First-principles data

gaseous 2-C4F6, name: hexafluoro-2-butyne
functional: binary-encounter-Bethe (BEB) theory on Hartree-Fock orbitals with an ωB97M-V threshold
remark: not checked against measurements
total electron-impact ionization cross section at 15 eV: 0.374 Å²
total electron-impact ionization cross section at 20 eV: 1.23 Å²
total electron-impact ionization cross section at 30 eV: 4.25 Å²
total electron-impact ionization cross section at 50 eV: 8.17 Å²
total electron-impact ionization cross section at 70 eV: 9.93 Å²
total electron-impact ionization cross section at 100 eV: 10.8 Å²

gaseous CF3CHFCHF2, name: 1,1,1,2,3,3-hexafluoropropane
functional: binary-encounter-Bethe (BEB) theory on Hartree-Fock orbitals with an ωB97M-V threshold
remark: not checked against measurements; its ionization threshold is unsure
total electron-impact ionization cross section at 15 eV: 0.0973 Å²
total electron-impact ionization cross section at 20 eV: 0.671 Å²
total electron-impact ionization cross section at 30 eV: 3.51 Å²
total electron-impact ionization cross section at 50 eV: 7.33 Å²
total electron-impact ionization cross section at 70 eV: 9.11 Å²
total electron-impact ionization cross section at 100 eV: 10.1 Å²

gaseous TaF5(NCMe), name: (acetonitrile)pentafluorotantalum
functional: binary-encounter-Bethe (BEB) theory on Hartree-Fock orbitals with an ωB97M-V threshold
remark: not checked against measurements; its ionization threshold is unsure; Hartree-Fock's electronic state may differ from DFT's
total electron-impact ionization cross section at 15 eV: 0.165 Å²
total electron-impact ionization cross section at 20 eV: 1.47 Å²
total electron-impact ionization cross section at 30 eV: 5.66 Å²
total electron-impact ionization cross section at 50 eV: 10.2 Å²
total electron-impact ionization cross section at 70 eV: 12.2 Å²
total electron-impact ionization cross section at 100 eV: 13.0 Å²

gaseous WO2F2, name: difluorodioxotungsten
functional: binary-encounter-Bethe (BEB) theory on Hartree-Fock orbitals with an ωB97M-V threshold
remark: not checked against measurements; Hartree-Fock's electronic state may differ from DFT's
total electron-impact ionization cross section at 15 eV: 0.158 Å²
total electron-impact ionization cross section at 20 eV: 1.04 Å²
total electron-impact ionization cross section at 30 eV: 3.42 Å²
total electron-impact ionization cross section at 50 eV: 5.99 Å²
total electron-impact ionization cross section at 70 eV: 7.08 Å²
total electron-impact ionization cross section at 100 eV: 7.60 Å²

gaseous CF3SO3H, name: trifluoromethanesulfonic acid
functional: binary-encounter-Bethe (BEB) theory on Hartree-Fock orbitals with an ωB97M-V threshold
remark: not checked against measurements
total electron-impact ionization cross section at 15 eV: 0.135 Å²
total electron-impact ionization cross section at 20 eV: 1.00 Å²
total electron-impact ionization cross section at 30 eV: 3.88 Å²
total electron-impact ionization cross section at 50 eV: 7.48 Å²
total electron-impact ionization cross section at 70 eV: 9.10 Å²
total electron-impact ionization cross section at 100 eV: 9.89 Å²

gaseous GaHF2, name: difluorohydridogallium
functional: binary-encounter-Bethe (BEB) theory on Hartree-Fock orbitals with an ωB97M-V threshold
remark: not checked against measurements
total electron-impact ionization cross section at 15 eV: 0.0972 Å²
total electron-impact ionization cross section at 20 eV: 0.732 Å²
total electron-impact ionization cross section at 30 eV: 2.20 Å²
total electron-impact ionization cross section at 50 eV: 3.80 Å²
total electron-impact ionization cross section at 70 eV: 4.50 Å²
total electron-impact ionization cross section at 100 eV: 4.83 Å²

gaseous SiOF2, name: difluorooxosilicon
functional: binary-encounter-Bethe (BEB) theory on Hartree-Fock orbitals with an ωB97M-V threshold
remark: not checked against measurements
total electron-impact ionization cross section at 15 eV: 0.353 Å²
total electron-impact ionization cross section at 20 eV: 1.07 Å²
total electron-impact ionization cross section at 30 eV: 2.75 Å²
total electron-impact ionization cross section at 50 eV: 4.59 Å²
total electron-impact ionization cross section at 70 eV: 5.33 Å²
total electron-impact ionization cross section at 100 eV: 5.62 Å²

gaseous PF3, name: phosphorus trifluoride
functional: binary-encounter-Bethe (BEB) theory on Hartree-Fock orbitals with an ωB97M-V threshold
remark: not checked against measurements
total electron-impact ionization cross section at 15 eV: 0.210 Å²
total electron-impact ionization cross section at 20 eV: 0.623 Å²
total electron-impact ionization cross section at 30 eV: 2.16 Å²
total electron-impact ionization cross section at 50 eV: 3.99 Å²
total electron-impact ionization cross section at 70 eV: 4.79 Å²
total electron-impact ionization cross section at 100 eV: 5.16 Å²

gaseous BrF5, name: bromine pentafluoride
functional: binary-encounter-Bethe (BEB) theory on Hartree-Fock orbitals with an ωB97M-V threshold
remark: not checked against measurements
total electron-impact ionization cross section at 15 eV: 0.0581 Å²
total electron-impact ionization cross section at 20 eV: 0.434 Å²
total electron-impact ionization cross section at 30 eV: 2.53 Å²
total electron-impact ionization cross section at 50 eV: 5.28 Å²
total electron-impact ionization cross section at 70 eV: 6.61 Å²
total electron-impact ionization cross section at 100 eV: 7.34 Å²

gaseous AlF3, name: aluminium trifluoride
functional: binary-encounter-Bethe (BEB) theory on Hartree-Fock orbitals with an ωB97M-V threshold
remark: not checked against measurements; its ionization threshold is unsure
total electron-impact ionization cross section at 15 eV: 0.00395 Å²
total electron-impact ionization cross section at 20 eV: 0.383 Å²
total electron-impact ionization cross section at 30 eV: 1.95 Å²
total electron-impact ionization cross section at 50 eV: 3.68 Å²
total electron-impact ionization cross section at 70 eV: 4.47 Å²
total electron-impact ionization cross section at 100 eV: 4.87 Å²

gaseous SeO2Cl2, name: dichlorodioxoselenium
functional: binary-encounter-Bethe (BEB) theory on Hartree-Fock orbitals with an ωB97M-V threshold
remark: not checked against measurements
total electron-impact ionization cross section at 15 eV: 0.711 Å²
total electron-impact ionization cross section at 20 eV: 2.92 Å²
total electron-impact ionization cross section at 30 eV: 6.53 Å²
total electron-impact ionization cross section at 50 eV: 9.91 Å²
total electron-impact ionization cross section at 70 eV: 10.9 Å²
total electron-impact ionization cross section at 100 eV: 10.9 Å²